First-principles data

* BaCo2Ge2O7 (Cmcm): r2SCAN meta-GGA proportion of the positive part of the thermal expansion coefficient α at 300 K cancelled by phonons with Grüneisen parameter γ < 0, from the r2SCAN functional 141 %, r2SCAN linear CTE along the least expanding axis at 300 K -30.2 ppm/K